Calculated properties

Task: estimate the DD-r2SCAN result for a native gallium interstitial in InGaZnO4 (space group P2/m, No. 10) (ordered cation arrangement, net magnetization 1 μB (q = +2), 0 μB (q = +1), local-minimum rather than ground-state structure for q = +1) (remark: one charge is never the lowest (negative U); the same atoms are lower as another defect; such values missed their lab check).
Answer: Franck–Condon energy EFC in final charge state +2, from the ground-state geometry of initial charge state +1 0.99 eV, Huang–Rhys factor for lattice relaxation after the charge-state change +1 → +2, evaluated in charge state +2 20, 1D effective phonon energy ħΩ, charge +2, +2/+1 CCD 44 meV, Franck–Condon energy EFC in final charge state +1, from the ground-state geometry of initial charge state +2 0.71 eV, Huang–Rhys factor for lattice relaxation after the charge-state change +2 → +1, evaluated in charge state +1 15 and 1D effective phonon energy ħΩ, charge +1, +2/+1 CCD 40 meV

Task: estimate the DD-r2SCAN result for N on Si's site in beta-Si3N4 (space group P63/m) (net spin 0 μB at charge -1 and 1 μB at charge -2) (remark: such values missed their lab check).
Answer: Franck–Condon energy EFC in final charge state -1, from the ground-state geometry of initial charge state -2 1.22 eV, Huang–Rhys factor for lattice relaxation after the charge-state change -2 → -1, evaluated in charge state -1 15, 1D effective phonon energy ħΩ, charge -1, -1/-2 CCD 75 meV, Franck–Condon energy EFC in final charge state -2, from the ground-state geometry of initial charge state -1 1.16 eV, Huang–Rhys factor for lattice relaxation after the charge-state change -1 → -2, evaluated in charge state -2 14 and 1D effective phonon energy ħΩ, charge -2, -1/-2 CCD 75 meV

Task: estimate the HSE06 result for an aluminum dopant on a silicon site in sinoite (Si2N2O) (M_tot = 1 μ_B at q = 0, M_tot = 0 μ_B at q = -1) (remark: from an extrapolated curve; such values missed their lab check).
Answer: Franck–Condon energy EFC in final charge state 0, from the ground-state geometry of initial charge state -1 0.68 eV and Huang–Rhys factor for lattice relaxation after the charge-state change -1 → 0, evaluated in charge state 0 10

Q: What does HISS give for an interstitial boron atom in baddeleyite-type HfO2 (μ_tot(q = +2) = 1 μB, μ_tot(q = +1) = 0 μB, q = +1 in a metastable atomic configuration) (remark: one charge is never the lowest (negative U); such values missed their lab check)?
A: The Franck–Condon energy EFC in final charge state +2, from the ground-state geometry of initial charge state +1 is 1.67 eV, the Huang–Rhys factor for lattice relaxation after the charge-state change +1 → +2, evaluated in charge state +2 is 46, the 1D effective phonon energy ħΩ, charge +2, +2/+1 CCD is 32 meV, the Franck–Condon energy EFC in final charge state +1, from the ground-state geometry of initial charge state +2 is 1.55 eV, the Huang–Rhys factor for lattice relaxation after the charge-state change +2 → +1, evaluated in charge state +1 is 39 and the 1D effective phonon energy ħΩ, charge +1, +2/+1 CCD is 35 meV.